First-principles data

- Fe7Ni (R-3m): PBEsol+SOC density of states within about 0.2 eV of the Fermi level 1.008 states/eV per atom, largest spin moment on one atom 2.636 μB, largest orbital moment on one atom, in size 0.071 μB
- WCu2In (P4/mmm), on the lattice of WIr2In: DFT (LDA) density of states within about 0.2 eV of the Fermi level 0.409 states/eV per atom, mean Fermi velocity 5.449 10⁵ m/s
- Sc2PN (R-3m): optB88-vdW density of states within about 0.2 eV of the Fermi level 0.176 states/eV per atom, mean Fermi velocity 5.877 10⁵ m/s
- Hf2SnSe4Te2 (P3m1), on the lattice of Hf2TiSe4Te2: rVV10 density of states within about 0.2 eV of the Fermi level 0.307 states/eV per atom
- Y2La2ON3 (Pm): BEEF-vdW density of states within about 0.2 eV of the Fermi level 0.203 states/eV per atom
- BaAgBi (P-6m2), on the lattice of BaAgSb: SCAN density of states within about 0.2 eV of the Fermi level 0.189 states/eV per atom, mean Fermi velocity 2.330 10⁵ m/s
- ordered RhCd0.5Zn1.5 (Cmmm): DFT-r2SCAN density of states within about 0.2 eV of the Fermi level 0.306 states/eV per atom
- BaZn2SiGe (Imm2): DFT (LDA) density of states within about 0.2 eV of the Fermi level 0.245 states/eV per atom
- LaMo2Si2C (P4/mmm): DFT-r2SCAN density of states within about 0.2 eV of the Fermi level 0.443 states/eV per atom, Drude plasma energy (mean over directions) 3.776 eV, Drude plasma energy (in the basal plane) 3.910 eV, Drude plasma energy (along c) 3.492 eV, resistivity times mean free path, ρλ (mean over directions) 15.93 10⁻¹⁶ Ω m², resistivity times mean free path, ρλ (in the basal plane) 15.33 10⁻¹⁶ Ω m²
- ZnY2ScN (P4/mmm): DFT-HSE06 density of states within about 0.2 eV of the Fermi level 0.470 states/eV per atom
- CdAuSn (F-43m): GAM density of states within about 0.2 eV of the Fermi level 0.381 states/eV per atom, mean Fermi velocity 10.30 10⁵ m/s, Drude plasma energy (mean over directions) 6.396 eV, resistivity times mean free path, ρλ (mean over directions) 12.80 10⁻¹⁶ Ω m²
- TiV2Ir (P42/mmc): LAK density of states within about 0.2 eV of the Fermi level 0.792 states/eV per atom
- C11b Cr2Al (I4/mmm), -1% uniaxial strain along [100]: DFT (LDA) density of states within about 0.2 eV of the Fermi level 0.832 states/eV per atom, mean Fermi velocity 2.797 10⁵ m/s, energy relative to the unstrained cell 1.221 meV/atom, uniaxial stress, positive in tension -3.300 GPa
- SrAu4P2 (R-3m): WC density of states within about 0.2 eV of the Fermi level 0.220 states/eV per atom
- Pd5Ag3 (Cmmm): AM05 density of states within about 0.2 eV of the Fermi level 0.830 states/eV per atom
- BaPtZn (P-6m2): DFT-r2SCAN density of states within about 0.2 eV of the Fermi level 0.344 states/eV per atom, mean Fermi velocity 5.730 10⁵ m/s, Drude plasma energy (mean over directions) 3.800 eV, Drude plasma energy (in the basal plane) 4.153 eV, Drude plasma energy (along c) 2.969 eV, resistivity times mean free path, ρλ (mean over directions) 24.63 10⁻¹⁶ Ω m²
- LaPd2Pt2Ag (Imm2): vdW-DF-cx+U density of states within about 0.2 eV of the Fermi level 0.749 states/eV per atom
- Mg2YN (R-3m): optB86b-vdW density of states within about 0.2 eV of the Fermi level 0.501 states/eV per atom, mean Fermi velocity 2.839 10⁵ m/s
- ordered Zn0.5Mg0.5 (R-3m): r²SCAN+D3(BJ)-ATM density of states within about 0.2 eV of the Fermi level 0.392 states/eV per atom
- TaMo2C (P63/mmc): WC density of states within about 0.2 eV of the Fermi level 0.756 states/eV per atom
- omega-phase titanium, -2.4% uniaxial strain along [1-100]: DFT-HSE06 (remark: doubtful: the average over energy may be far from the value at the Fermi level itself, and can even change the other way) density of states within about 0.2 eV of the Fermi level 0.446 states/eV per atom
- YZn5Sb (P4/mmm): sX-LDA density of states within about 0.2 eV of the Fermi level 0.419 states/eV per atom
- TiPdCoGa (F-43m): DFT-r2SCAN density of states within about 0.2 eV of the Fermi level 0.337 states/eV per atom, mean Fermi velocity 3.622 10⁵ m/s, spin polarisation near the Fermi level 47.13 %, largest spin moment on one atom 1.649 μB
- TaTi2Mo5 (I4/mmm): DFT-PBEsol density of states within about 0.2 eV of the Fermi level 1.041 states/eV per atom, shear modulus (Hill average) 57.61 GPa, Young's modulus (Hill average) 159.3 GPa, elastic constant C11 348.2 GPa, elastic constant C12 160.2 GPa, elastic constant C13 166.8 GPa